First-principles data

Ti4TaNbMo6 (Cm) by DFT-r2SCAN → mean separation ⟨d⟩ between niobium and its 14 closest neighbors 2.952 Å, mean separation ⟨d⟩ between tantalum and its 14 closest neighbors 2.950 Å
TaNb3Pt (Cm) by DFT-r2SCAN → mean separation ⟨d⟩ between niobium and its 14 closest neighbors 3.008 Å, mean separation ⟨d⟩ between tantalum and its 14 closest neighbors 3.008 Å
Ta3NbRh4In2 (Amm2) by DFT-r2SCAN → mean separation ⟨d⟩ between niobium and its 14 closest neighbors 2.960 Å